Within r2SCAN, Mg3NSb (No. 221) is found to have a me* of 0.24 m_e.